Calculated properties

When the gas-phase oxidative addition WCp2 + SiH2Cl2 → W(SiH2Cl)Cp2Cl is calculated with ωB97X-D3(BJ), the net charge on the W atom in reactant 1 by Hirshfeld partitioning is 0.20 e, the r(Si-Cl) for the reacting bond of reactant 2 is 2.04 Å, the second-reactant Mayer bond order for the Si–Cl bond that undergoes reaction is 1.18 and the net atomic charge of Si in the second reactant from Hirshfeld analysis is 0.35 e.